Computed values

* LaY7O12 (C2/c), holes: HSE06+SOC thermoelectric power at 600 K and a carrier density of 1e+18 cm⁻³ 799 μV K⁻¹, thermoelectric power at 600 K and a carrier density of 1e+19 cm⁻³ 600 μV K⁻¹, thermoelectric power at 600 K and a carrier density of 1e+20 cm⁻³ 402 μV K⁻¹, thermoelectric power at 600 K and a carrier density of 1e+21 cm⁻³ 203 μV K⁻¹
* CaYCuTe3 (P21/m), holes: r2SCAN+SOC (remark: The undoped crystal's own electrons and holes change the coefficient by 10 μV/K or more up to 10¹⁸ per cm³ at 600 K and up to 10¹⁹ at 900 K, and the second set's often at heavier doping and lower temperature too. Those values, of which some even have their sign reversed, hang on the gap, and on giving electrons and holes the same relaxation time. r2SCAN usually makes a gap too narrow. HSE06 gives these bands a gap of 0.91 eV) thermoelectric power at 600 K and a carrier density of 1e+18 cm⁻³ 356 μV K⁻¹, thermoelectric power at 600 K and a carrier density of 1e+19 cm⁻³ 381 μV K⁻¹, thermoelectric power at 600 K and a carrier density of 1e+20 cm⁻³ 198 μV K⁻¹, thermoelectric power at 600 K and a carrier density of 1e+21 cm⁻³ 48 μV K⁻¹
* Er₂Si₂O₇ (erbium disilicate) (#12), electrons: HSE06 thermoelectric power at 600 K and a carrier density of 1e+18 cm⁻³ -492 μV K⁻¹, thermoelectric power at 600 K and a carrier density of 1e+19 cm⁻³ -296 μV K⁻¹, thermoelectric power at 600 K and a carrier density of 1e+20 cm⁻³ -123 μV K⁻¹
* magnesium zirconium oxide Mg₆ZrO₈ (#225), electrons: r2SCAN+SOC thermoelectric power at 600 K and a carrier density of 1e+18 cm⁻³ -469 μV K⁻¹, thermoelectric power at 600 K and a carrier density of 1e+19 cm⁻³ -276 μV K⁻¹, thermoelectric power at 600 K and a carrier density of 1e+20 cm⁻³ -124 μV K⁻¹, thermoelectric power at 600 K and a carrier density of 1e+21 cm⁻³ -118 μV K⁻¹
* thallium aluminum oxide TlAlO₂ (#227), electrons: r2SCAN+SOC thermoelectric power at 600 K and a carrier density of 1e+18 cm⁻³ -491 μV K⁻¹, thermoelectric power at 600 K and a carrier density of 1e+19 cm⁻³ -297 μV K⁻¹, thermoelectric power at 600 K and a carrier density of 1e+20 cm⁻³ -136 μV K⁻¹, thermoelectric power at 600 K and a carrier density of 1e+21 cm⁻³ -124 μV K⁻¹
* Ba₂GeTe₂Se₂ (#11), electrons: HSE06+SOC thermoelectric power at 600 K and a carrier density of 1e+18 cm⁻³ -592 μV K⁻¹, thermoelectric power at 600 K and a carrier density of 1e+19 cm⁻³ -393 μV K⁻¹, thermoelectric power at 600 K and a carrier density of 1e+20 cm⁻³ -198 μV K⁻¹, thermoelectric power at 600 K and a carrier density of 1e+21 cm⁻³ -53 μV K⁻¹
* high quartz (silica), holes: r2SCAN+SOC thermoelectric power at 600 K and a carrier density of 1e+18 cm⁻³ 851 μV K⁻¹, thermoelectric power at 600 K and a carrier density of 1e+19 cm⁻³ 653 μV K⁻¹, thermoelectric power at 600 K and a carrier density of 1e+20 cm⁻³ 455 μV K⁻¹, thermoelectric power at 600 K and a carrier density of 1e+21 cm⁻³ 257 μV K⁻¹
* X1-yttrium orthosilicate, holes: HSE06+SOC thermoelectric power at 600 K and a carrier density of 1e+18 cm⁻³ 752 μV K⁻¹, thermoelectric power at 600 K and a carrier density of 1e+19 cm⁻³ 554 μV K⁻¹, thermoelectric power at 600 K and a carrier density of 1e+20 cm⁻³ 355 μV K⁻¹, thermoelectric power at 600 K and a carrier density of 1e+21 cm⁻³ 155 μV K⁻¹